{"formula": "low-density amorphous InGaZnO4 (5.53 g/cm³)", "case": "In atom (neighbours O at 2.11, 2.19, 2.21 and 2.38 Å; H at 2.10 Å; nearest metal Ga at 3.03 Å; 1.94 Å from the defect) with the most spin in its sphere at an O vacancy holding one H (charge 0; as H on metal; the missing O was bonded to 2 In and 1 Ga; nearest metals In at 1.9 Å, Ga at 2.0 Å, In at 2.2 Å, Zn at 3.9 Å and Zn at 3.9 Å)", "xc": "HSE06 on r2SCAN geometries", "remark": "not checked against measurements; a learned potential made the glass; this method's Ga and In couplings were 30 to 70% too small in two measured radicals; the isotropic part lacks core polarization; this form is never the stable one in HSE06", "isotropic hyperfine interaction with the indium-115 nucleus [MHz]": 2587, "smallest-magnitude eigenvalue of the In-115 hyperfine matrix [MHz]": 2519, "¹¹⁵In HFCC (intermediate-magnitude principal component) [MHz]": 2524, "¹¹⁵In A-tensor principal value (largest by absolute value) [MHz]": 2719}